Compound  Symmetry  Method  Remark  Conduction-band effective mass [mₑ]
monoclinic Mg5Se2STe2  Cm  PBEsol+D3(BJ)  -  0.19
MgCdSeTe  R3m  DFT (LDA)  -  0.10
CdAlInO4  Imma  mBEEF  -  0.26
hexagonal CdSnSSe  P-6m2  mBEEF  doubtful: the gap is so narrow that the bands may be inverted  0.11
trigonal In2Ga6Se7S  P3m1  optB86b-vdW  -  0.12
trigonal BeCdHgTe3  P3m1  WC  -  0.05
Mg2AlTaO6  Fm-3m  DFT-PBEsol  -  0.31
rhombohedral KTlI2  R3m  TASK  -  0.54
monoclinic CsLiSnS2  C2/m  DFT-PBEsol  -  0.47
Pd2SiGeS8  P-1  r2SCAN+D3(BJ)  doubtful  0.56
tetragonal CaZnAsF  P4/nmm  DFT-PBEsol  -  0.24
tetragonal Mg2Zn3S4Se  I-4m2  DFT-HSE06  -  0.21
monoclinic Cs3RbCu2As2  Pm  DFT-PBEsol  -  0.40
monoclinic BaNaAuF6  C2  r2SCAN-L  doubtful  9.07
rhombohedral Cd3MgSeTe3  R3m  DFT (LDA)  -  0.06
HgPbS  P3m1  DFT-r2SCAN  -  0.23
monoclinic In2Te2BrI  Cm  DFT-r2SCAN  -  0.41
LiFeI4  I-4  DFT-PBEsol  doubtful  3.07
Cs2KRhCl6  Fm-3m  DFT-r2SCAN  -  0.97
monoclinic BaGaTaO5  C2/c  r2SCAN+D3(BJ)  -  0.72
RbK4AuAs2  R-3m  DFT-r2SCAN  -  0.25
RbHgBiF6  P312  DFT-PBEsol  doubtful  6.31
trigonal BaHfV2O8  P-3m1  DFT-PBEsol  -  1.13
orthorhombic Zn2HfO4  Imma  PBEsol+U  -  0.30